{"formula": "CsS₄Sb₂", "sg": "P-1", "xc": "r2SCAN with independent particles and HSE06's gap, where absorption reaches 1 per μm", "remark": "by direct transitions alone, 0.59 eV above the indirect gap", "absorption onset (α = 1 μm⁻¹) [eV]": 2.33}
{"formula": "Mg₃O₉Ru₂", "sg": "P-1", "xc": "r2SCAN with independent particles and HSE06's gap, where absorption reaches 1 per μm", "absorption onset (α = 1 μm⁻¹) [eV]": 1.71}
{"formula": "Al₂Ca₃O₆", "sg": "R-3m", "xc": "r2SCAN+rVV10 with independent particles and HSE06's gap, where absorption reaches 1 per μm", "remark": "by direct transitions alone, 0.58 eV above the indirect gap", "absorption onset (α = 1 μm⁻¹) [eV]": 5.29}
{"formula": "MgZn4Te5", "sg": "I-4", "xc": "r2SCAN+rVV10 with independent particles and G0W0's gap, where absorption reaches 1 per μm", "absorption onset (α = 1 μm⁻¹) [eV]": 2.87}
{"formula": "CoFe₈O₁₆Zn₃", "sg": "Cm", "case": "gap: own, wavelength: 589, thickness: 50", "xc": "r2SCAN+U with independent particles and r2SCAN+U's gap, where absorption reaches 1 per μm", "remark": "0.61 eV above the gap", "absorption onset (α = 1 μm⁻¹) [eV]": 1.91}
{"formula": "MgO₅V₂", "sg": "Cmcm", "xc": "r2SCAN+U with independent particles and r2SCAN+U's gap, where absorption reaches 1 per μm", "remark": "by direct transitions alone, 0.17 eV above the indirect gap", "absorption onset (α = 1 μm⁻¹) [eV]": 2.42}
{"formula": "GdInO₃", "sg": "P6₃cm", "xc": "r2SCAN with independent particles and HSE06's gap, where absorption reaches 1 per μm", "remark": "by direct transitions alone, 0.37 eV above the indirect gap", "absorption onset (α = 1 μm⁻¹) [eV]": 3.81}
{"formula": "cubic perovskite O₃SrTi", "case": "gap: HSE06, wavelength: 589, thickness: 500", "xc": "r2SCAN with independent particles and HSE06's gap, where absorption reaches 1 per μm", "remark": "by direct transitions alone, 0.39 eV above the indirect gap", "absorption onset (α = 1 μm⁻¹) [eV]": 3.72}
{"formula": "orthorhombic Bi₄O₁₂Ti₃", "sg": "Aea2", "xc": "r2SCAN with independent particles and HSE06's gap, where absorption reaches 1 per μm", "remark": "by direct transitions alone, 0.26 eV above the indirect gap", "absorption onset (α = 1 μm⁻¹) [eV]": 4.13}
{"formula": "Sc2(SeO3)2(SeO4)", "sg": "P21/c", "case": "gap: own, wavelength: 266, thickness: 500", "xc": "r2SCAN with independent particles and r2SCANh's gap, where absorption reaches 1 per μm", "remark": "by direct transitions alone, 0.09 eV above the indirect gap", "absorption onset (α = 1 μm⁻¹) [eV]": 5.57}
{"formula": "scheelite-type GeHfO₄", "xc": "r2SCAN with independent particles and HSE06's gap, where absorption reaches 1 per μm", "remark": "by direct transitions alone, 0.23 eV above the indirect gap", "absorption onset (α = 1 μm⁻¹) [eV]": 6.44}
{"formula": "Mg2Hg2TeSe3", "sg": "C2", "case": "gap: HSE06, wavelength: 1064, thickness: 500", "xc": "r2SCAN with independent particles and HSE06's gap, where absorption reaches 1 per μm", "absorption onset (α = 1 μm⁻¹) [eV]": 1.70}
{"formula": "fresnoite-type K₂O₈V₃", "case": "gap: own, wavelength: 589, thickness: 100", "xc": "r2SCAN+U with independent particles and r2SCAN+U's gap, where absorption reaches 1 per μm", "absorption onset (α = 1 μm⁻¹) [eV]": 1.78}
{"formula": "As₄Si₂Sr₃", "sg": "C2/c", "case": "gap: HSE06, wavelength: 589, thickness: 500", "xc": "r2SCAN with independent particles and HSE06's gap, where absorption reaches 1 per μm", "remark": "0.37 eV above the gap", "absorption onset (α = 1 μm⁻¹) [eV]": 1.91}
{"formula": "CuMnO₄V", "sg": "Cmcm", "case": "gap: HSE06, wavelength: 589, thickness: 500", "xc": "r2SCAN+U with independent particles and HSE06's gap, where absorption reaches 1 per μm", "remark": "by direct transitions alone, 0.10 eV above the indirect gap", "absorption onset (α = 1 μm⁻¹) [eV]": 2.52}
{"formula": "Al₂Cd₃Ge₃O₁₂ garnet", "case": "gap: HSE06, wavelength: 589, thickness: 500", "xc": "r2SCAN with independent particles and HSE06's gap, where absorption reaches 1 per μm", "remark": "by direct transitions alone, 0.66 eV above the indirect gap", "absorption onset (α = 1 μm⁻¹) [eV]": 4.83}